DFT results

With r2SCAN+rVV10, we obtain for Pd3AuTe6 (R3, no. 146) a Pd–Te nearest-neighbor distance of 2.70 Å and an Au–Te nearest-neighbor distance of 2.77 Å.

Calculations on Rb2NbBr4Cl2 (I4/mmm, no. 139) with r2SCAN+rVV10 yield a valence-band hole effective mass within the ab plane of 13 m₀.

With r2SCAN, we obtain for Mg2NiSn (P63/mmc, no. 194) a bare plasma frequency ωpl of 4.60 eV, a vF,rms of 7.08 ×10⁵ m/s, a ρ·λ of 18.7 ×10⁻¹⁶ Ω m², a min. plasma freq. of 2.89 eV, a maximum plasma energy ħω_p of 5.25 eV and a resistivity scaling figure of merit ρλ for the best axis of 15.0 ×10⁻¹⁶ Ω m².

Calculations on CaNiZn2 (Cmcm) with r2SCAN yield a density of states at the Fermi level of 0.54 per eV per atom.

With r2SCAN, we obtain for Zr4GaC3 (P63/mmc, no. 194) (remark: metallic, and in good metals electrons carry most of the heat) a K/G of 1.35, a speed of sound (longitudinal) of 7.19 km s⁻¹, a shear sound velocity of 4.39 km s⁻¹, an average sound velocity of 4.85 km s⁻¹, a Debye temperature θD of 584 K and a minimum lattice contribution to the thermal conductivity of 1.5 W/(m·K).

With r2SCAN, we obtain for Ti8C3P2N3 (P-3m1, no. 164) a reflectance at a wavelength of 450 nm of 45 %, a reflectance at a wavelength of 550 nm of 48 %, a reflectance at a wavelength of 633 nm of 58 % and a reflectance at a wavelength of 650 nm of 60 %.

Calculations on CsCuMn2Cl8 (P-3, no. 147) with r2SCAN+U+rVV10 yield a principal EFG component Vzz at the Cs site of 2.62 ×10²¹ V/m², a η of the EFG at Cs of 0.00, a magnitude of CQ(Cs) of 0.217 MHz, a max. NQR freq. (Cs) of 0.047 MHz, a principal EFG component Vzz at the Cu site of -0.44 ×10²¹ V/m² and a η of the EFG at Cu of 0.00.

Calculations on MoAs2S (C2/m, no. 12) with r2SCAN yield a density of states at the Fermi level of 0.18 per eV per atom.

With r2SCAN+rVV10, we obtain for Ca8BiAs5 (I-4, no. 82) a mean net atomic charge of Ca from Bader analysis of 1.39 e, a mean net atomic charge of Bi from Bader analysis of -1.55 e and a mean net atomic charge of As from Bader analysis of -1.91 e.

Calculations on cubic molybdic anhydride with r2SCAN yield a ΔEf of -1.95 eV per atom. Measurements on MoO3 (Pnma) find a formation enthalpy of -755 kJ/mol, or -1.956 eV/atom (298 K).

With r2SCAN+rVV10 shifted to the HSE06 gap, we obtain for NaSmMgCl6 (P-31c, no. 163) a refractive index for 589 nm light polarised normal to the c axis of 1.74 and a c-axis refractive index at 589 nm of 1.71.

Calculations on FeC4O4·2H2O (R-3, no. 148) with r2SCAN+U+rVV10 yield an elastic constant C15 of -2.8 GPa.